Computed values

[r2SCAN+rVV10//rev-vdW-DF2] reaction ScCp3(g) + 63/5 Al(CH3)2Cl(g) → Al3Sc(s) + 33/10 AlCp(g) + 63/10 Al(CH3)Cl2(g) + 3/2 H2(g) + 87/5 CH3(g) (remark: this method missed its lab check, putting depositions too far uphill): electronic reaction energy ΔEr = 35.17 eV, reaction free energy ΔG(T = 200 °C, pi = 1 bar for each gas) = 24.29 eV, reaction free energy ΔG(T = 300 °C, pi = 1 bar for each gas) = 22.42 eV, reaction free energy ΔG(T = 400 °C, pi = 1 bar for each gas) = 20.57 eV